## Si on the Al sublattice at the Σ5 (210)[001] symmetric tilt GB of Cu3Au-type Al3Sc, substitutional at an Al site 3.9 Å from the GB plane, one solute per 1.12 nm²
r²SCAN results
remark: not checked against measurements
segregation energy from a substitutional site in bulk Al3Sc (negative if bound): -0.08 eV